gas-phase dissociation GeHMeCl → GeHCl + CH3
functional: r2SCAN-D4//ωB97X-D3(BJ)
remark: not checked against measurements
BDE at 0 K: 1.77 eV

gas-phase dissociation AlH3(PMe3) → AlH3 + PMe3
functional: r2SCAN-D4//ωB97X-D3(BJ)
remark: not checked against measurements
BDE at 0 K: 1.24 eV

gas-phase dissociation iBu → Me2C=CH2 + H, parent molecule: isobutyl radical
functional: PBE0-D3(BJ)//ωB97X-D3(BJ)
remark: not checked against measurements
BDE at 0 K: 1.34 eV

gas-phase TiCl3(NC4H8) fragmentation yielding TiCl3 and NC4H8, ligand: pyrrolidino
functional: B2GP-PLYP-D3(BJ)//ωB97X-D3(BJ)
remark: not checked against measurements
BDE at 0 K: 3.43 eV